First-principles data

Compound & Space group & Theory & Minimum eigenvalue of the hole effective-mass tensor [m₀] & Largest principal effective mass of holes [m₀] & Energy separation between the VBM and the opposite-spin valence band edge [eV] & Splitting between the top two valence bands at the VBM [eV] \\
\hline
cubic As₂S₃ & Ia-3, #206 & r2SCAN+rVV10 & 3.08 & 3.08 & 0.00 & 0.00 \\